DFT results

[r2SCAN meta-GGA] Zn₂GeSiP₄ (#82): atomic volume = 19.4 Å3/atom
[r2SCAN meta-GGA] Zn₃Mg₂TeS₄ (#4): atomic volume = 22.5 Å3/atom